Nb4InC2P [P-6m2, no. 187] | DFT (PBEsol) | V/N: 14.4 A^3/atom